## rhombohedral BiSb3 [R-3m, No. 166]
r2SCAN meta-GGA results
mass density: 7.24 g/cc
formation energy with respect to competing phases: 14 meV/atom
cohesive energy per atom: 2.47 eV/atom
density of states at the Fermi energy: 0.082 per eV per atom

## hexagonal ZnIn [P63/mmc, No. 194]
r²SCAN+rVV10 results
mass density: 7.24 g/cc
formation energy with respect to competing phases: 23 meV/atom
cohesive energy per atom: 2.14 eV/atom
density of states at the Fermi energy: 0.29 per eV per atom

## orthorhombic ordered Sn0.5Ge0.5Se0.5S0.5 [Pmn21, No. 31]
rev-vdW-DF2 results
mass density: 5.23 g/cc
formation energy with respect to competing phases: 11 meV/atom

## trigonal Y5Mg4In17Sn4N30 [P3, No. 143]
r2SCAN meta-GGA results
mass density: 6.04 g/cc
formation energy with respect to competing phases: 50 meV/atom
cohesive energy per atom: 4.22 eV/atom

## AgNbO3 [R3c]
r²SCAN+rVV10 results
mass density: 6.81 g/cc
formation energy with respect to competing phases: -7 meV/atom
cohesive energy per atom: 5.80 eV/atom
experimental value: AgNbO3 (phase not stated): density 6.8 g/cm³ (theoretical (X-ray) density)

## monoclinic MoPt2 [C2/m, No. 12], NM calculation
r2SCAN meta-GGA results
mass density: 17.78 g/cc
cohesive energy per atom: 6.05 eV/atom
density of states at the Fermi energy: 0.54 per eV per atom

## CuTe2 [Pnma]
GGA-PBEsol results
mass density: 7.60 g/cc
formation energy with respect to competing phases: 25 meV/atom
density of states at the Fermi energy: 0.52 per eV per atom

## tetragonal Os4AlSi3 [P4/mmm, No. 123]
GGA-PBEsol results
mass density: 14.13 g/cc
formation energy with respect to competing phases: 17 meV/atom
density of states at the Fermi energy: 0.30 per eV per atom